rutile TiO2 with 1 Ce for Ti in 16 formula units (stress-free, space group Cm) was studied in r²SCAN+rVV10 (remark: not checked against measurements; the rutile cell can't hold a distortion that may lower it), where its average bond length dav of Ti equals 1.956 Å, its smallest nearest-neighbor distance around Ti equals 1.885 Å, its effective CN of Ti atoms equals 5.9, its greatest distance of any Ti atom from its ideal site equals 0.12 Å, its average bond length dav of Ce equals 2.189 Å and its smallest nearest-neighbor distance around Ce equals 2.167 Å. anatase TiO2 with 1 Lu for Ti and 1 F for O in 16 formula units (lowest arrangement found, stress-free, space group Pm) was studied in r²SCAN+rVV10 (remark: not checked against measurements), where its average bond length dav of Ti equals 1.942 Å, its effective CN of Ti atoms equals 5.9, its average bond length dav of Lu equals 2.139 Å and its effective CN of Lu atoms equals 5.9. TiO2 (α-PbO2 prototype, 16 f.u.) with 1 B-for-Ti and 1 Ta-for-Ti substitutions (lowest-energy configuration found, zero stress, space group P1) was studied in r²SCAN+rVV10 (remark: not checked against measurements; the α-PbO2-type cell's phonons weren't tested), where its average bond length dav of Ti equals 1.936 Å, its effective CN of Ti atoms equals 5.4, its average bond length dav of Ta equals 1.976 Å, its effective CN of Ta atoms equals 5.8, its average bond length dav of B equals 1.388 Å and its effective CN of B atoms equals 3.